DFT results

Task: estimate the r2SCANh result for PbTiO3 (space group R-3).
Answer: net magnetization 0.00 Bohr magnetons per atom

Q: What does DFT (r2SCAN) give for the (112) surface of TiFe4Co4ZnGa2 (space group I-4m2)?
A: The γ$_{surf}$ is 2.11 J/m2.

Q: What does DFT (r2SCAN) give for HgKSbTe$_3$ (space group P2$_1$/c)?
A: The ΔE$_f$ is -0.49 eV per atom.

Q: What does r2SCAN+rVV10 give for Ta$_3$S$_2$ (space group Aem2)?
A: The incompressibility is 137 GPa.

Task: estimate the DFT (r2SCAN) result for Ni$_2$CoFe (space group P4/mmm).
Answer: net magnetization 1.50 Bohr magnetons per atom

Q: What does DFT (r2SCAN) give for an InPbCaNaSe$_4$(110) slab (space group Imma)?
A: The γ$_{surf}$ is 0.28 J/m2.

Q: What does DFT (r2SCAN) give for Cs2AuPO4 (space group C2/m)?
A: The cell volume per atom is 25.2 A^3/atom.

Q: What does r2SCAN+rVV10 give for MgLi$_2$Se$_2$ (space group P3m1)?
A: The theoretical density is 3.23 g/cm3, the formation energy with respect to competing phases is 45 meV atom⁻¹ and the cohesion energy is 3.49 eV per atom.

Q: What does r2SCAN+rVV10 give for Y2ZnS4 (space group Fd-3m)?
A: The cell volume per atom is 23.4 A^3/atom.

Task: estimate the hybrid DFT (HSE06) result for PbS5 (space group P21/m).
Answer: calculated bandgap energy 0.67 eV

Task: estimate the DFT (r2SCAN) result for TiCoB (space group Cmcm).
Answer: α$_V$/3 at 300 K (r2SCAN, full QHA) 6.9 ×10⁻⁶ K⁻¹ and fraction of the positive contribution to thermal expansion canceled by modes with negative Grüneisen parameters at 300 K (r2SCAN) 0.00 %

Q: What does r2SCAN+rVV10 give for a SrLiP(10$\bar{1}$1) slab (space group P6$_3$/mmc) (remark: may be polar)?
A: The γ$_{surf}$ is 1.14 J/m2.